First-principles data

According to DFT-PBEsol, the solute element Mn at the (111)-oriented free surface of copper [Fm-3m, No. 225] (Mn adatom bound to the {100}-microfaceted (A) step of unreconstructed (557), terrace width 12.4 Å, Mn spacing 7.6 Å along the step) (remark: converged only to about 0.04 eV) has a work-function shift Δφ with respect to the clean surface of -0.22 eV.